- Pt_n (n = 2) on O-precovered Mo(110) (½ ML O in threefold hollows, 2×1 periodicity), lowest-energy configuration found, surface reaction allowed: PBEsol (remark: the same calculation in r2SCAN+rVV10 missed its lab check; may include a change of the surface itself; it reacts with the surface, and a lower structure may well be missing) energy per atom to break the cluster up completely into isolated adatoms on the surface 0.18 eV, energy per atom relative to the bulk metal 0.25 eV
- In_6/C54-TiSi2(001) (bare), most stable configuration found, no reaction with the surface: RPBE (remark: the same calculation in r2SCAN+rVV10 missed its lab check; rests on an intact structure that is metastable against reacting with the surface; the thin slab distorts; the surface is metastable, as it has a lower form) energy per atom to break the cluster up completely into isolated adatoms on the surface 0.20 eV, adatom detachment energy (one atom, final state an isolated adatom) 0.35 eV, energy required to break up into separate 4- and 2-atom clusters on the surface 0.20 eV, energy required to break up into separate 3- and 3-atom clusters on the surface 0.52 eV
- In_2 supported on β-Si3N4 (10-10) with 4.5 NH2 per nm² and 4.5 NH per nm², most stable configuration found, no reaction with the surface: r2SCAN+rVV10 (remark: this method missed its lab check) energy per atom to break the cluster up completely into isolated adatoms on the surface 0.40 eV, adatom detachment energy (one atom, final state an isolated adatom) 0.81 eV, Eb = (E_slab + n E_atom − E_cluster/slab)/n 1.29 eV
- Nb_6 cluster on the clean MgO(100) surface, most stable configuration found, no reaction with the surface: rev-vdW-DF2 (remark: the same calculation in r2SCAN+rVV10 missed its lab check) energy per atom to break the cluster up completely into isolated adatoms on the surface 3.37 eV, adatom detachment energy (one atom, final state an isolated adatom) 4.37 eV, energy per atom relative to the bulk metal 2.32 eV, energy required to break up into separate 4- and 2-atom clusters on the surface 3.67 eV, energy required to break up into separate 3- and 3-atom clusters on the surface 5.55 eV
- clean m-ZrO2(-111) surface with an adsorbed Ir_4 cluster, most stable configuration found, no reaction with the surface: HSE06+D3(BJ)//r2SCAN+rVV10 (remark: the same calculation in r2SCAN+rVV10 missed its lab check; rests on an intact structure that is metastable against reacting with the surface) energy per atom to break the cluster up completely into isolated adatoms on the surface 1.74 eV, energy required to break up into separate 2- and 2-atom clusters on the surface 2.85 eV
- a 6-atom In cluster on bare β-Mo2N(001), lowest form found, unreacted with the surface: RPBE (remark: the same calculation in r2SCAN+rVV10 missed its lab check; a larger cell may hold a lower, longer shape) energy per atom to break the cluster up completely into isolated adatoms on the surface 0.12 eV, adatom detachment energy (one atom, final state an isolated adatom) 0.12 eV, Eb = (E_slab + n E_atom − E_cluster/slab)/n 2.30 eV, energy required to break up into separate 4- and 2-atom clusters on the surface 0.24 eV, energy required to break up into separate 3- and 3-atom clusters on the surface 0.14 eV
- a 5-atom Pd cluster on bare GaAs(110), lowest form found, unreacted with the surface: PBEsol (remark: the same calculation in r2SCAN+rVV10 missed its lab check; an atom lies within the surface; a larger cell may hold a lower, longer shape; rests on an intact structure that is metastable against reacting with the surface) energy per atom to break the cluster up completely into isolated adatoms on the surface -0.10 eV, energy per atom relative to the bulk metal 0.39 eV, Eb = (E_slab + n E_atom − E_cluster/slab)/n 4.06 eV, energy required to break up into separate 3- and 2-atom clusters on the surface -0.15 eV
- a 5-atom Co cluster on bare monoclinic WO3(001), lowest form found, unreacted with the surface: PBEsol (remark: the same calculation in r2SCAN+rVV10 missed its lab check; may include a change of the surface itself; an atom lies within the surface; includes the cost of raising sunken adatoms to the surface) energy per atom to break the cluster up completely into isolated adatoms on the surface -0.04 eV, adatom detachment energy (one atom, final state an isolated adatom) 0.19 eV
- 2-atom Sn cluster on CH3-terminated Si(111), with one CH3 per top-layer Si atom, most stable configuration found, no reaction with the surface: PBEsol (remark: the same calculation in r2SCAN+rVV10 missed its lab check) energy per atom to break the cluster up completely into isolated adatoms on the surface 1.13 eV, adatom detachment energy (one atom, final state an isolated adatom) 2.26 eV
- a 3-atom Mg cluster on bare AlN(10-10), lowest form found, unreacted with the surface: rev-vdW-DF2 (remark: the same calculation in r2SCAN+rVV10 missed its lab check) energy per atom to break the cluster up completely into isolated adatoms on the surface -0.02 eV, energy per atom relative to the bulk metal 0.07 eV, Eb = (E_slab + n E_atom − E_cluster/slab)/n 1.30 eV
- Ru_3 on hydroxylated m-HfO2(-111) (2.3 terminal and 2.3 bridging OH groups per nm²), most stable configuration found, no reaction with the surface: r2SCAN+rVV10 (remark: this method missed its lab check; the intact adatom is only metastable; rests on an intact structure that is metastable against reacting with the surface) energy per atom to break the cluster up completely into isolated adatoms on the surface 0.79 eV, adatom detachment energy (one atom, final state an isolated adatom) 1.75 eV
- Zn_5 on single-layer MoSe2, most stable configuration found, no reaction with the surface: rev-vdW-DF2 (remark: the same calculation in r2SCAN+rVV10 missed its lab check; a larger cell may hold a lower, longer shape) energy per atom to break the cluster up completely into isolated adatoms on the surface 0.17 eV, adatom detachment energy (one atom, final state an isolated adatom) 0.26 eV, energy per atom relative to the bulk metal 0.78 eV, Eb = (E_slab + n E_atom − E_cluster/slab)/n 0.33 eV, energy required to break up into separate 3- and 2-atom clusters on the surface 0.35 eV
- Sn_4 on single-layer WS2, most stable configuration found, no reaction with the surface: PBEsol (remark: the same calculation in r2SCAN+rVV10 missed its lab check; the flat form isn't level) energy per atom to break the cluster up completely into isolated adatoms on the surface 1.60 eV, adatom detachment energy (one atom, final state an isolated adatom) 2.41 eV, energy required to break up into separate 2- and 2-atom clusters on the surface 2.53 eV
- 3-atom rhenium cluster adsorbed on θ-TaN(0001) whose next N sites are all filled by NH, most stable configuration found, no reaction with the surface: RPBE (remark: the same calculation in r2SCAN+rVV10 missed its lab check; a much lower form may have been missed; rests on an intact structure that is metastable against reacting with the surface; an idealized termination) energy per atom to break the cluster up completely into isolated adatoms on the surface 1.51 eV, adatom detachment energy (one atom, final state an isolated adatom) 2.54 eV, energy per atom relative to the bulk metal 3.26 eV, Eb = (E_slab + n E_atom − E_cluster/slab)/n 3.79 eV
- 4-atom Mn cluster supported on H-covered Ru(0001) (one full layer of H, all in fcc hollows), most stable configuration found, no reaction with the surface: r2SCAN+rVV10 (remark: this method missed its lab check; a larger cell may hold a lower, longer shape; rests on an intact structure that is metastable against reacting with the surface) energy per atom to break the cluster up completely into isolated adatoms on the surface 0.36 eV, adatom detachment energy (one atom, final state an isolated adatom) 0.50 eV, Eb = (E_slab + n E_atom − E_cluster/slab)/n 2.98 eV, energy required to break up into separate 2- and 2-atom clusters on the surface 0.96 eV
- In_2 cluster on clean Si-Co-Si-trilayer-terminated CoSi2(111), most stable configuration found, no reaction with the surface: RPBE (remark: the same calculation in r2SCAN+rVV10 missed its lab check) energy per atom to break the cluster up completely into isolated adatoms on the surface -0.05 eV, adatom detachment energy (one atom, final state an isolated adatom) -0.10 eV, Eb = (E_slab + n E_atom − E_cluster/slab)/n 2.62 eV
- Zn_5 cluster on α-Al2O3(0001) hydroxylated with 15.3 bridging OH per nm², most stable configuration found, no reaction with the surface: r2SCAN+rVV10 (remark: this method missed its lab check) energy per atom to break the cluster up completely into isolated adatoms on the surface 0.33 eV, adatom detachment energy (one atom, final state an isolated adatom) 0.35 eV, energy per atom relative to the bulk metal 1.09 eV, Eb = (E_slab + n E_atom − E_cluster/slab)/n 0.60 eV, energy required to break up into separate 3- and 2-atom clusters on the surface 1.15 eV